First-principles data

FePd (100)/WC (101̄0), lattice match 2 was studied in r2SCAN+rVV10, where its minimum atom–atom distance between film and substrate equals 1.85 Å. Within r2SCAN+rVV10, ScAl₃N₄ (010) [wurtzite (11-20)]/AlN (112̄0) is found to have a work of interfacial separation of 4.95 J m-2, a minimum atom–atom distance between film and substrate of 1.84 Å and an interface dipole Δ of -0.846 eV. the SiGe (Ge fraction 0.96875)/MgS interface, pseudomorphic on Si₀.₀₃₁₂₅Ge₀.₉₆₈₇₅(110) was studied in HSE06 with spin–orbit coupling, where its band offset VBM(first layer) − VBM(second layer) equals 3.32 eV, its calculated band gap Eg of the first layer equals 0.745 eV and its calculated band gap Eg of the second layer equals 4.55 eV. SrZn₂As₂ (0001) on a ferroelectric orthorhombic ZrO₂ (100) substrate was studied in r2SCAN+rVV10 with HSE06 band edges, where its band offset VBM(film) − VBM(substrate) equals 4.34 eV and its band offset CBM(film) − CBM(substrate) equals -0.0768 eV. Within r2SCAN+rVV10, V₂C (110)/cubic C (110) is found to have a minimum atom–atom distance between film and substrate of 2.01 Å. Within r2SCAN+rVV10 with HSE06 band edges, NaInSe₂ (101̄4) on a BaSnO₃ (100) substrate is found to have a band offset VBM(film) − VBM(substrate) of 0.908 eV and a band offset CBM(film) − CBM(substrate) of 0.105 eV. an Yb contact on ZnSe (001) was studied in r2SCAN with HSE06 band edges (remark: this method failed a lab check: a barrier's change between two contacts on one III–V crystal; this method failed a lab check: a barrier's change between two nitrides or other such compounds on Si or Ge), where its n-type Schottky barrier equals -0.129 eV and its p-type Schottky barrier equals 2.42 eV. Within r2SCAN+rVV10, ZnCN₂ (110)/CuGaS₂ (101) is found to have a work of interfacial separation of 1.18 J m-2, a minimum atom–atom distance between film and substrate of 1.99 Å and an interface dipole Δ of -0.485 eV.